compound, space group, case, method, work function Φ [eV]
orthorhombic YReB4, Pbam, (110) surface, r2SCAN+rVV10, 3.9
orthorhombic Sc2SbS, Pnma, (013) surface, DFT-r2SCAN, 3.8
CaPdIn5, P4/mmm, (102) surface, DFT-r2SCAN, 3.9
orthorhombic CeIrGe, Pnma, (101) surface, DFT-r2SCAN, 2.6
Fe3PdN, Pm-3m, (111) surface, DFT-r2SCAN, 5.2
orthorhombic Sc3Ge7, Cmmm, (151) surface, r2SCAN+rVV10, 4.3
CaCuIn2, Cmcm, (170) surface, DFT-r2SCAN, 3.3
La5AuTe4, I4/m, (001) surface, r2SCAN+rVV10, 3.0